Simulation summary

LaPdGe2Si (space group I4mm) / OFR2 / V/N: 19.2 Å3/atom
LaSc2NO2 (space group P-3m1) / HISS / V/N: 12.8 Å3/atom
NaAgO2 (space group C2/c) / HSEsol+SOC / V/N: 14.7 Å3/atom
CuY2O2 (space group #139) / MACE-MPA-0 (machine-learned potential) / V/N: 18.5 Å3/atom
Al2CuNi (space group #225) / HSE06 / V/N: 12.4 Å3/atom
In3CuSb2Te2 (space group #115) / SOGGA / V/N: 31.7 Å3/atom
TaGaSeCl4 (space group C2) / LDA / V/N: 23.3 Å3/atom
GaIrTiMg (space group #216) / SevenNet-l3i5 (machine-learned potential) / V/N: 15.0 Å3/atom